Computed values

the lanthanum rhodium palladium arsenide La2Rh4PdAs3 [P-4m2] was studied in MACE-MPA-0 (machine-learned potential), where its volume per atom equals 18.8 Å^3/atom. Within HSE06+D3(BJ), C10H12N2 [Cc] (P = 1 GPa) is found to have a calculated VBM–CBM gap of 3.78 eV. Within LDA, CuAg5 [Cmmm] (+3% biaxial strain in the (001) plane) (remark: doubtful: the k-mesh, or the interpolation on it, may be too coarse) is found to have an electronic density of states near the Fermi level (within about 0.2 eV) of 0.272 states/eV per atom. Hf4CN2 [P1] (P1 order with 75% unlike pairs) was studied in MACE-MPA-0 (machine-learned potential), where its shear modulus (VRH average) equals 121.0 GPa, its Young's modulus E in the Hill approximation equals 310.8 GPa, its highest phonon frequency at q = 0 for the cell used in the calculation equals 586.5 1/cm, its total-energy difference E − E(ordered C2/m) equals -11.56 meV atom⁻¹, its Poisson's ratio (Voigt–Reuss–Hill average) equals 0.284 and its polycrystalline longitudinal sound velocity equals 5.530 km/s.